Computed values

We ran MACE-MPA-0 (machine-learned potential) on LuNi4P2 in P42/mnm and found that its formation enthalpy is -0.8 eV/atom. We ran r2SCAN+rVV10 on rosiaite (lead metaantimonate) and found that its formation enthalpy is -1.7 eV/atom. We ran PBE+D3(BJ) on a Sn substitutional on Bi in In2SbBi in P4mm (on 1 of 8 sublattice sites) (remark: doubtful) and found that its density of electronic states g(E) within roughly 0.4 eV on either side of the Fermi level is 0.346 states/eV per atom. When PdNi3Si4(010) in P21/m (5.1 Å thick film) is calculated with GGA-PBE, the mean nearest-neighbour distance is 2.267 angstrom, the z_max − z_min of the slab's atomic positions is 3.486 angstrom and the minimum nearest-neighbour distance is 2.215 angstrom.